Simulation summary

crystal; space group; case; functional; remark; substitutional energy [eV]
N6 W1 Zr3; Cmc21; Mo incorporated on the W sublattice, on 1 of 4 sublattice sites; DFT (LDA); doubtful: it includes the strain energy of another functional's geometry; 0.3
Ge1 Si2; Fmmm; Ga incorporated on the Ge sublattice (next to 2 Ge and 2 Si), on 1 of 12 sublattice sites; vdW-DF2; doubtful: it includes the strain energy of another functional's geometry; 0.2
RhCuAl2; Fm-3m; Si substituting for Al, 1 in 16; DFT-r2SCAN; -; 0.8
A15 Nb3Sn; Pm-3n; Ge incorporated on the Sn sublattice, on 1 of 8 sublattice sites; DFT-PBEsol; -; -0.5